CoPt8 (I4/mmm) by r2SCAN -> largest atomic moment 2.37 μB, magnetisation 0.40 T, size of the spin polarisation at Fermi level 16 %, lead of parallel spins over the best other order 25 meV per magnetic atom
Y₂InN (Cmcm) by r2SCAN (remark: the magnetic order is undecided) -> largest atomic moment 0.09 μB, magnetisation 0.09 T, size of the spin polarisation at Fermi level 4 %
Y₂MnCo₂ (Immm) by r2SCAN -> largest atomic moment 3.65 μB, magnetisation 0.00 T, size of the spin polarisation at Fermi level 0.00 %, lead of parallel spins over the best other order -23 meV per magnetic atom
Cs₄OsO₄ (C2/m) by r2SCAN -> largest atomic moment 0.81 μB, magnetisation 0.00 T, lead of parallel spins over the best other order -1 meV per magnetic atom
Ag₈Al₇MoO₁₆ (P-3m1) by r2SCANh (remark: the magnetic order is undecided) -> largest atomic moment 1.60 μB, magnetisation 0.00 T
Ba₁₆Mn₇SnO₃₂ (C2/m) by r2SCAN+U (remark: the magnetic order is undecided) -> largest atomic moment 2.64 μB, magnetisation 0.04 T, lead of parallel spins over the best other order -23 meV per magnetic atom
FeAl₂O₄ (I4₁/amd) by r2SCANh -> largest atomic moment 3.29 μB, magnetisation 0.00 T, lead of parallel spins over the best other order -19 meV per magnetic atom
Cr₃TiTe₈ (R-3m) by r2SCAN+rVV10 -> largest atomic moment 2.94 μB, magnetisation 0.27 T, size of the spin polarisation at Fermi level 32 %, lead of parallel spins over the best other order 5 meV per magnetic atom